Simulation summary

According to PBEsol, Y3BiO2S4 (space group Cm) (remark: doubtful: the cell and its end members may not have kept one structure) has a Bi2OS2–Y2OS2 mixing energy (Ibam endmembers as reference) of 6.787 meV atom⁻¹.